* Mg4NiCu (I422, tetragonal): HSE06 energy of formation -0.1 eV per atom
* CoIr7 (Fm-3m): mBEEF energy of formation 0.0 eV per atom
* InPbSb2 (R-3m, rhombohedral): RPA@r2SCAN energy of formation 0.0 eV per atom
* In5Ga2As3Bi4 (R3m, rhombohedral): PET-MAD-S 1.6 (machine-learned potential) energy of formation -0.1 eV per atom
* YZr2Al6 (P6/mmm, hexagonal): MACE-MPA-0 (machine-learned potential) energy of formation -0.4 eV per atom
* V6C3N (R3, rhombohedral): LDA (remark: doubtful: it includes the strain energy of another functional's geometry) energy of formation -0.7 eV per atom
* Nb3ZnPt4 (I4/mmm, tetragonal): r2SCAN+SOC energy of formation -0.5 eV per atom
* Mo2PtNi (Cmmm): MACE-MPA-0 (machine-learned potential) energy of formation -0.1 eV per atom
* Ta2WMoC4 (Pmm2): PBEsol energy of formation -0.2 eV per atom
* PtPdAg4 (Pmmm, orthorhombic): HSE06 energy of formation -0.1 eV per atom
* CdGaAsSe (R3m): r2SCAN+rVV10 energy of formation -0.5 eV per atom
* CdPb5S2Se4 (P1): optB88-vdW (remark: doubtful: it includes the strain energy of another functional's geometry) energy of formation -0.6 eV per atom